Simulation summary

With HSE06+rVV10 on r²SCAN+rVV10 geometries, we obtain for one bismuth atom on an unsupported 1T-PtSe$_{2}$ monolayer with two selenium vacancies, one on each side, at the closest possible distance (adsorption geometry, 46-atom sheet under periodic boundary conditions) a highest filled level relative to the vacuum (on the atom's side) of -5.71 eV and a lowest empty level relative to the vacuum (on the atom's side) of -5.10 eV.
Calculations on ZnO (P63mc) at a doping level of 2.6×10²¹ cm⁻³ (6.25% substitution of O by I) (periodic charge-neutral doping, pristine r2SCAN lattice constants, SOC not included) with TASK on r²SCAN geometries (remark: not checked against measurements) yield a shift of the valence band edge on doping (aligned at the host's cores) of 0.119 eV, a spectral weight kept by the valence band edge of 65 %, a share of the valence band edge on I of 15 %, a shift of the conduction band edge on doping (aligned at the host's cores) of -0.190 eV, a spectral weight kept by the conduction band edge of 82 % and a share of the conduction band edge on I of 1.5 %.